DFT results

Task: estimate the r²SCAN+rVV10 result for the band of the rock of CH3 bonded to Si (mixed with the antisymmetric Si-C stretch of CH3 bonded to Si; the 3rd highest in wavenumber of 3 such; 2 modes per cell) at the reacting site before the step O-SiMe3* + AlMe2(OiPr) → O-AlMe(OiPr)* + SiMe4 (earlier: SiMe3(NMe2) binds at O-H and loses NMe2 as HNMe2) on hydroxylated α-cristobalite SiO2(101) (single silanols, 4.9 OH/nm²) (1.6 nm² cell) (remark: such values missed their lab check in r2SCAN+rVV10).
Answer: intensity-weighted mean harmonic frequency 686 cm^-1 and harmonic freq. (deuterated, H → D) 537 cm^-1